Simulation summary

| Crystal | Case | Functional | Result |
|---|---|---|---|
| bimolecular gas-phase exchange WH$_{2}$F$_{4}$ + AlH$_{3}$ → WH$_{3}$F$_{3}$ + AlH$_{2}$F | - | ωB97X-D3(BJ) | W-F distance (reacting bond in the first reactant) 1.86 Å; W-F Mayer bond order (reacting bond in the first reactant) 1.04; Hirshfeld charge on the W in the first reactant 0.83 e; Al-H distance (reacting bond in the second reactant) 1.59 Å; Al-H Mayer bond order (reacting bond in the second reactant) 0.95; Hirshfeld charge on the Al in the second reactant 0.49 e |
| initial complex formed between WO(NH$_{2}$)$_{3}$F and NH$_{3}$ in the gas phase before protolytic cleavage to WO(NH$_{2}$)$_{4}$ and HF | singlet state | ωB97X-D3(BJ) | W-F distance (bond that the reaction breaks) 1.99 Å; W-F Mayer bond order (bond that the reaction breaks) 0.75; H-N distance (bond that the reaction breaks) 1.01 Å; H-N Mayer bond order (bond that the reaction breaks) 0.96; W-N distance (bond that the reaction forms) 2.35 Å; W-N Mayer bond order (bond that the reaction forms) 0.37 |
| the transition state of the gas-phase protolysis WOCl3F + HCl → WOCl4 + HF | singlet path | ωB97X-D3(BJ) | W-F distance (breaking bond) 2.13 Å; W-F Mayer bond order (breaking bond) 0.45; H-Cl distance (breaking bond) 1.59 Å; H-Cl Mayer bond order (breaking bond) 0.46; W-Cl distance (forming bond) 2.64 Å; W-Cl Mayer bond order (forming bond) 0.53 |
| gas-phase proton-transfer reaction WCl$_{2}$F$_{4}$ + HCl → WCl$_{3}$F$_{3}$ + HF | - | ωB97X-D3(BJ) | W-F distance (reacting bond in the first reactant) 1.84 Å; W-F Mayer bond order (reacting bond in the first reactant) 1.09; Hirshfeld charge on the W in the first reactant 0.84 e; H-Cl distance (reacting bond in the second reactant) 1.28 Å; H-Cl Mayer bond order (reacting bond in the second reactant) 0.99 |
| the gas-phase protolysis W(CH3)5F + HF → W(CH3)4F2 + CH4 | - | ωB97X-D3(BJ) | W-F distance (new bond in the first product) 1.88 Å; W-F Mayer bond order (new bond in the first product) 0.97; Hirshfeld charge on the W in the first product 0.74 e; H-C distance (new bond in the second product) 1.10 Å; H-C Mayer bond order (new bond in the second product) 1.00 |